C2H6 adsorbed on the Mo (110) facet was studied in optB88-vdW//rev-vdW-DF2 (remark: the same calculation in rev-vdW-DF2 missed its lab check on binding energies), where its adsorption free energy in the harmonic approximation at 200 °C and 10 Pa equals 0.66 eV, its adsorption free energy in the harmonic approximation at 300 °C and 10 Pa equals 0.85 eV and its adsorption free energy in the harmonic approximation at 400 °C and 10 Pa equals 1.03 eV.
Within DFT-LDA, a 5-layer stack of BN in Ab Ca Bc Cb Bc stacking (sites lettered from the bottom, anions in capitals) (remark: not checked against measurements) is found to have a valence band edge E_v relative to the vacuum above the top surface of -6.126 eV and an energy of the conduction band bottom with the top-side vacuum level set to zero of -2.097 eV.
Within PW6B95-D3(BJ) on a saddle from the learned potential OrbMol-v2, the gas-phase ligand exchange Rh(CH2CHCH2)(CO)2 + Zn(C2H5)2 → Rh(C2H5)(CO)2 + Zn(CH2CHCH2)(C2H5) (remark: not checked against measurements; DFT didn't confirm this saddle) is found to have a singlet transition-state energy without ZPE relative to the free reactants of 12.8 kJ/mol.
Within ωB97M-V/C-PCM//B3LYP-D4, the aqueous F⁻ etch step on SiN_x (cage cluster Si4(NH)6, Si-N bond broken at corner SiH-NH, other corners H-passivated) (3 further explicit waters, etchant at 1 mol/L, associative path) (remark: this method missed its lab check; ωB97M-V's Si-N barriers are far below those from measured etch rates) is found to have a Gibbs energy of activation at 25 °C taken as the largest increase from the reactants or any preceding minimum of 55.5 kJ/mol and a log10 of the Eyring rate constant per bond (s⁻¹) at 25 °C and 1 M etchant of 3.1.
a solute Co atom at the coincidence boundary between the (0001) faces of Ru and Ti (one solute atom per 1.01 nm², matched at 16:13 surface cells, rotated by 13.9°, Ti strained by 2.2% and 2.2%) was studied in GGA-PBEsol (remark: the same calculation in r2SCAN missed its lab check; an idealized interface, with no sites tried inside the Ti; the conductor would break within itself first), where its Rice-Wang embrittlement energy per solute atom, signed negative for embrittlers and positive for cohesion enhancers, solute ending up on the Ru fracture surface equals 0.38 eV.
Within r2SCAN on r2SCAN+rVV10 geometries, a C atom (in CH3; bonded to 3 H, and to Hf of the surface) of reacted AlMe3 (split into C2H6Al (on Hf and O) and CH3 (on Hf)) on clean m-HfO2(001) (coverage 0.95 per nm²) (remark: the surface is metastable, as it has a lower form; other products may be lower) is found to have a ground-state q_Bader(C) of -0.48 e, a final-state partial charge on C from Bader analysis, including the charge of the core hole of -1.28 e and a Bader electrons gained by the adsorbate upon core-hole creation (overestimates the charge transfer) of 0.26.
Within r2SCAN-D4//ωB97X-D3(BJ), the gas-phase dissociative ionization e⁻ + Cu(acac) → Cu + acac⁺ (rearranged) + 2 e⁻ (acac: acetylacetonato) (remark: not checked against measurements) is found to have a thermodynamic threshold energy at 0 K of 11.89 eV.
Within GGA-PBEsol, indium-doped HfO2 in the polar Pca2_1 phase, In on 18.8% of cation sites with compensating V_O on 4.69% of O sites (stress-free, one quasi-random Hf26In6O61 cell, single domain, axis 1 the long one and 3 along the polarization as counted from fluorite) (remark: not checked against measurements) is found to have an elastic constant C44 of 61 GPa, an elastic constant C55 of 51 GPa and an elastic constant C66 of 87 GPa.
anatase TiO2 (112) (bulk I41/amd, free-standing slab, 6 cation layers) (with 1 H2O taken up on each face per 29 Å² cell) was studied in r2SCAN+rVV10 (remark: not checked against measurements), where its average Bader charge per cation in cation layer 1 from each surface, both sides averaged equals 2.28 e, its average Bader charge per cation in cation layer 2 from each surface, both sides averaged equals 2.36 e and its average Bader charge per cation in cation layer 3 from each surface, both sides averaged equals 2.36 e.
Within ωB97M-V/SMD//B3LYP-D4, the aqueous-phase F⁻ attack that cleaves the Si–N bond of the SiN_x model cluster Si(NH2)3-NHSi(OH)3 (3 further explicit waters, etchant at 1 mol/L, associative path) (remark: this method missed its lab check; in ωB97M-V/SMD it lies below a neighboring minimum, so is no barrier from that side) is found to have a ΔG(separated reactants → TS2) at 25 °C (H transfer) of 39.3 kJ/mol and a Gibbs free energy of the fourth transition state (H transfer) relative to the separated reactants at 25 °C of 34.8 kJ/mol.
Fe_Ga in β-gallium oxide (C2/m, No. 12) (on the Ga site with 6 O neighbours at a mean 2.00 Å, net spin 4 μB at charge +1 and 5 μB at charge 0) was studied in r2SCAN meta-GGA (remark: the spin is unsure), where its mass-weighted displacement ΔQ between charge states +1 and 0 equals 1.97 amu^½ Å and its maximum atomic displacement between charge states +1 and 0 equals 0.16 Å.
Within r2SCAN+rVV10, the reaction P=O + HF → P(F)-OH of one molecule with one P=O bond in phosphosilicate glass (PSG) with P:Si = 1:8 (Si32P4O74 model) (at one 1.45 Å bond picked for a low transition state, with the attacked P bonded to 4 O, and the double bond's O to 1 P, before the molecule comes) (remark: the glass is a bond-switching model) is found to have a Bader atomic charge Q of the attacked phosphorus centre of 3.77 e and a double-bond O Bader charge of -1.47 e.
Within rev-vdW-DF2, the band of the Si-H stretch of SiH3 bonded to Ge (one mode per cell) at the reacting site before the step SiH3* → SiH* + H2(g) (at two bonded surface atoms (Ge-SiH3 and Ge-H)) on Ge(110) slab with H atoms on the remaining surface sites (1.4 nm² cell) is found to have a wave number (harmonic) of 2173 cm-1.
eta2-CuAl (C2/m, No. 12) was studied in rev-vdW-DF2, where its formation energy per atom equals -0.22 eV per atom. In experiments on it, the formation enthalpy is -9.5 kcal/mol (298 K).
Within harmonic transition-state theory on optB88-vdW//rev-vdW-DF2, the Al(CH3)2* fragmentation step giving Al(CH3)* + CH3* on a NiAl(110) slab with an Al/Ni mixed termination (remark: the same calculation in rev-vdW-DF2 missed its lab check on barriers) is found to have a base-10 logarithm of the forward reaction rate constant in s⁻¹ at 200 °C of 6.8, a base-10 logarithm of the forward reaction rate constant in s⁻¹ at 300 °C of 7.7, a base-10 logarithm of the forward reaction rate constant in s⁻¹ at 400 °C of 8.2 and a lg(k_rev/s⁻¹) at 300 °C, site-normalised, unit coverages of 11.8.
the gas-phase dissociation AsHMe2 → AsHMe + CH3 was studied in CCSD(T)//ωB97X-D3(BJ) (remark: not checked against measurements), where its bond dissociation energy at 0 K equals 2.68 eV.
Within r2SCAN+rVV10, AlMe3 adsorbed on bare amorphous InGaZnO4 (coverage 0.86 per nm², intact) (remark: one small patch, and a learned potential made the glass; at best metastable, as a reacted form is lower in r2SCAN+rVV10) is found to have a surface deformation energy of 0.59 eV, a ΔE_def of the adsorbate of 1.26 eV, an adsorbate-slab interaction energy, excluding deformation energies of -4.35 eV and a nonlocal correlation contribution to the adsorption energy (dispersion) of -0.35 eV.
Within scalar-relativistic r2SCAN, an isolated neutral Tc–Rh atom pair (lowest electronic state found) is found to have a ΔE from the lowest to the next-lowest electronic configuration found at R = 0.35 Å of 0.26 eV, a ΔE from the lowest to the next-lowest electronic configuration found at R = 0.4 Å of 0.34 eV, a ΔE from the lowest to the next-lowest electronic configuration found at R = 0.45 Å of 0.06 eV, a ΔE from the lowest to the next-lowest electronic configuration found at R = 0.5 Å of 0.18 eV, a ΔE from the lowest to the next-lowest electronic configuration found at R = 0.6 Å of 0.19 eV and a ΔE from the lowest to the next-lowest electronic configuration found at R = 0.7 Å of 0.11 eV.
Within PBE0-D3(BJ)/SMD//B3LYP-D4, the aqueous cleavage of the Ge-O bond of GeH2(GeH3)-OH (a cluster model of germanium) by F⁻ (3 further explicit waters, etchant at 1 mol/L, associative path) (remark: this method missed its lab check) is found to have a free energy of the pre-reaction complex with respect to the isolated reactants at 25 °C of 26.3 kJ/mol, a ΔG_IM relative to the sum of the isolated reactants (adduct intermediate, T = 25 °C) of 50.7 kJ/mol and a Gibbs free energy change from the separated reactants to the product complex at 25 °C of 38.4 kJ/mol.
Al(N(CH3)2)* + H* → Al* + HN(CH3)2* on Al/Ir-terminated IrAl(110) was studied in r2SCAN+rVV10//rev-vdW-DF2 (remark: the same calculation in rev-vdW-DF2 missed its lab check; the saddle has no imaginary mode on a rigid slab; the saddle is only one stage's, and another may be higher; DFT didn't follow the whole path), where its activation energy E_a (reference: reactants adsorbed separately) equals 1.45 eV.
gaseous Se(SiH3)2 (name: bis(silyl)selenium) was studied in ωB97X-D3(BJ), where its vibrational zero-point energy equals 1.418 eV.
N on O's site in a stack of monoclinic HfO2(010) between Mo(110) electrodes (1.4 Å from the electrode's outer plane at interface 1, at a site bonded to 2 Hf + 2 Mo, 9.4×10¹³ per cm²) was studied in HSE06 hybrid DFT (remark: one site in one model; only its sign was checked against measurements), where its electron barrier shift (positive for an increase in effective work function) equals 0.08 eV.
Within r2SCAN ΔSCF on r2SCAN+rVV10 geometries, a C atom (bonded to 3 H and C; one of 3 alike) of intact adsorbed (2,4-dimethylpentadienyl)(ethylcyclopentadienyl)ruthenium on dried a-SiO2 with strained, exposed Si atoms and 1.4 free OH groups per nm² (coverage 0.69 per nm²) (remark: not checked against measurements; one small patch, and a learned potential made the glass; the surface is metastable, as it has a lower form) is found to have a core-level C 1s binding-energy shift (relative to C bonded to 3 H and C in gaseous Ru(EtCp)(dmpd), 1.51 Å from its heavy neighbour) of 1.04 eV, an initial-state part of the C 1s shift (relative to C bonded to 3 H and C in gaseous Ru(EtCp)(dmpd), 1.51 Å from its heavy neighbour) of 1.82 eV and a final-state (screening) part of the C 1s shift (relative to C bonded to 3 H and C in gaseous Ru(EtCp)(dmpd), 1.51 Å from its heavy neighbour) of -0.78 eV.
Within ωB97M-V//ωB97X-D3(BJ), the reaction AlH3(PH3)(g) → AlH3(g) + PH3(g) (remark: not checked against measurements) is found to have a bond dissociation energy at 0 K of 0.52 eV.